First-principles data

hybrid DFT (HSE06) predicts that a (110) film of MgY2Ag (about 10 Å thick) has a calculated band gap of 0.00 eV.
SevenNet-0 (machine-learned potential) gives Ag₂Al₇ [P-31m, #162] a lowest zone-center optical phonon frequency (negative if imaginary) of 42.78 1/cm.
DFT (r2SCAN) predicts that a Ni-on-Cu substitution (Ni_Cu) in Cu₂SiS₃ [Cmc2₁, #36] (1 in every 12 substituted) has a total magnetization of the cell of 1 μB and a maximum site-projected spin moment of 0.847 μB.
rev-vdW-DF2 gives In substituting for Zn (8-fold site) in Ru9Zn7Sb8 [Fm-3m] (1 in 7) a density of states N(E) averaged over approximately E_F ± 0.4 eV of 0.518 states/eV per atom.
hybrid DFT (HSE06) predicts that a (10-10)-oriented surface of AuCuSn₂ [P-3m1, #164] (slab thickness = 7.3 Å) (remark: doubtful: it includes the strain energy of another functional's geometry) has a surface formation energy of 0.73 J/m².
vdW-DF2 predicts that MnAgIn₂Se₄ [I-42m, #121] has a density of states N(E) averaged over approximately E_F ± 0.4 eV of 0.310 states/eV per atom, a DOS spin polarization near E_F of -51.20 % and a maximum site-projected spin moment of 4.213 μB.
optB86b-vdW gives a Bi-on-Si substitution (Bi_Si) in wurtzite-kesterite Cu₂ZnSiS₄ (1 in every 4 substituted) (remark: doubtful: the moment doesn't fit the electron count, so bands are partly filled on this k-mesh) a total magnetization of the cell of 0.801 μB and a maximum site-projected spin moment of 0.079 μB.
DFT (r2SCAN) predicts that a 2D sheet of Ga₃TeSeS [Cm, #8] (thickness of 2 layers) (remark: doubtful) has an E_vac − E_CBM of 3.58 eV.